Computed values

1. monoclinic HfO2 [P2_1/c, no. 14], pair made of H in an interstitial position and Sc replacing Hf, charge +1, spin 1/2, about C1 symmetry, nucleus: Sc with 7 O at 2.10 to 2.27 Å and 1 H at 2.27 Å, part of the defect, 2.27 Å from the atom with the most spin: PBEsol on HSE06 geometries (remark: transition-metal guests' couplings missed their lab check) isotropic ⁴⁵Sc hyperfine coupling constant A_iso -6.63 MHz, (A_∥ − a_iso)/2 for the ⁴⁵Sc nucleus 0.00 MHz
2. HfZrO4 [Pc, no. 7], pair made of W replacing Hf and Sc replacing Hf, polar orthorhombic phase, Hf and Zr in alternate (001) planes, charge 0, spin 1/2, about C1 symmetry, nucleus: Sc with 7 O at 2.06 to 2.49 Å, part of the defect, 3.57 Å from the atom with the most spin: DD-PBE0 on HSE06 geometries (remark: transition-metal guests' couplings missed their lab check) isotropic ⁴⁵Sc hyperfine coupling constant A_iso -0.39 MHz, (A_∥ − a_iso)/2 for the ⁴⁵Sc nucleus 0.37 MHz
3. 4H-SiC, pair made of a C interstitial and Sc replacing Si, 4H polytype, charge -2, spin 1/2, on the quasi-cubic site of Si, about Cs symmetry, nucleus: Sc with 5 C at 2.09 to 2.17 Å, part of the defect, 2.09 Å from the atom with the most spin: DFT-HSE06 (remark: transition-metal guests' couplings missed their lab check) isotropic ⁴⁵Sc hyperfine coupling constant A_iso -16.5 MHz, (A_∥ − a_iso)/2 for the ⁴⁵Sc nucleus 19.6 MHz
4. wurtzite AlN [P63mc], Sc on Al's site next to a vacancy of Al, charge 0, spin 3/2, about Cs symmetry, nucleus: Sc with 4 N at 2.00 to 2.11 Å, part of the defect, 4.44 Å from the atom with the most spin: DFT-HSE06 (remark: transition-metal guests' couplings missed their lab check) isotropic ⁴⁵Sc hyperfine coupling constant A_iso -3.81 MHz, (A_∥ − a_iso)/2 for the ⁴⁵Sc nucleus 0.96 MHz
5. MgO [Fm-3m], F on O's site next to Sc on Mg's site, charge 0, spin 1, about Cs symmetry, nucleus: Sc with 5 O at 2.19 to 2.26 Å and 1 F at 2.34 Å, part of the defect and with the most spin: r2SCAN on HSE06 geometries (remark: transition-metal guests' couplings missed their lab check; the ground state is unsure; the orbital term is left out, and may be large) isotropic ⁴⁵Sc hyperfine coupling constant A_iso 104 MHz, (A_∥ − a_iso)/2 for the ⁴⁵Sc nucleus -16.9 MHz
6. wurtzite GaN, pair made of F in an interstitial position and Sc replacing Ga, charge 0, spin 1/2, about Cs symmetry, nucleus: Sc with 1 F at 1.94 Å and 4 N at 2.04 to 2.46 Å, part of the defect, 3.12 Å from the atom with the most spin: DFT-HSE06 (remark: transition-metal guests' couplings missed their lab check; this charge is never the stable one) isotropic ⁴⁵Sc hyperfine coupling constant A_iso -7.87 MHz, (A_∥ − a_iso)/2 for the ⁴⁵Sc nucleus 0.69 MHz